* WMoBSi in P3m1, constrained to the WMoCSi lattice: GGA-PBEsol near-Fermi-level density of states (DOS, window half-width ≈ 0.2 eV) 0.734 states/eV per atom, mean carrier speed at the Fermi energy 3.488 10⁵ m/s, direction-averaged Drude plasma frequency 5.104 eV, intraband plasma frequency ωp (E ∥ ab) 4.781 eV, c-axis Drude plasma frequency 5.696 eV, ρ × λ (directional average) 7.976 10⁻¹⁶ Ω m²